Fe5Co3B8 (space group Cm), Mo substituting for Fe (site 2 of 4), 1 in 10 | PBEsol | cell parameter a 10.63 Å | lattice parameter b 5.948 Å | c 3.974 Å | ⟨d⟩ from the doped site to its 7 NNs 2.212 Å | per-atom volume change ΔV/V0 2.776 %
Al2B5N7 (space group C2), Pb substituting for Al, 1 in 6 | r2SCAN | cell parameter a 8.743 Å | lattice parameter b 3.891 Å | c 6.104 Å | ⟨d⟩ from the doped site to its 4 NNs 2.104 Å | per-atom volume change ΔV/V0 3.993 %